[MACE-MPA-0 (machine-learned potential)] Ag2HgGeTeSSe2 (space group P1): transverse speed of sound in a polycrystal = 1.215 km/s, elastic Debye temperature = 133.8 K
[DFT (PBEsol)] Al₄PAs₂Sb (space group R3m): transverse speed of sound in a polycrystal = 3.220 km/s, elastic Debye temperature = 371.5 K
[HSE06 hybrid DFT] Y2AgGa (space group Amm2): transverse speed of sound in a polycrystal = 2.304 km/s, elastic Debye temperature = 263.7 K
[DFT (PBEsol)] InGaAl₃N₅ (space group R3m): transverse speed of sound in a polycrystal = 4.435 km/s, elastic Debye temperature = 649.8 K
[DFT (PBEsol)] Na₂LaScTe₄ (space group P2/m): transverse speed of sound in a polycrystal = 1.901 km/s, elastic Debye temperature = 200.4 K
[PET-OMat-S (machine-learned potential)] Fe4SiGe3 (space group Im-3m): transverse speed of sound in a polycrystal = 2.984 km/s, elastic Debye temperature = 439.9 K
[SevenNet-l3i5 (machine-learned potential)] Cs₃RbNa₂P₂ (space group P3m1): transverse speed of sound in a polycrystal = 1.581 km/s, elastic Debye temperature = 156.2 K
[r2SCAN meta-GGA] Al₄PAs₃ (space group P4̄m2): transverse speed of sound in a polycrystal = 3.716 km/s, elastic Debye temperature = 437.0 K
[DFT (PBEsol)] Ti₃Fe (space group Immm): transverse speed of sound in a polycrystal = 3.477 km/s, elastic Debye temperature = 475.3 K
[SevenNet-0 (machine-learned potential)] Sr₃Ca₃Co₂CuAl₃ (space group Cm): transverse speed of sound in a polycrystal = 1.596 km/s, elastic Debye temperature = 171.7 K
[PET-MAD-S 1.6 (machine-learned potential)] Ag2In2Zr2Te5Se (space group Pm): transverse speed of sound in a polycrystal = 1.422 km/s, elastic Debye temperature = 153.7 K
[DFT (PBEsol)] CuPtAl₂ (space group Cmmm) (remark: doubtful: it relaxed to a cell whose proportions differ from the given one's by over 8%): transverse speed of sound in a polycrystal = 2.273 km/s, elastic Debye temperature = 318.9 K
[PET-OMat-S (machine-learned potential)] Au₂Ag₈InSn (space group Cm): transverse speed of sound in a polycrystal = 1.345 km/s, elastic Debye temperature = 169.8 K
[DFT (PBEsol)] MgCdHg₂S₄ (space group Cm): transverse speed of sound in a polycrystal = 1.709 km/s, elastic Debye temperature = 197.8 K
[DFT (PBEsol)] Cr₂PtAu₅ (space group I4/mmm): transverse speed of sound in a polycrystal = 1.633 km/s, elastic Debye temperature = 217.4 K
[DFT (PBEsol)] Ir₂Ru (space group Immm): transverse speed of sound in a polycrystal = 3.608 km/s, elastic Debye temperature = 495.6 K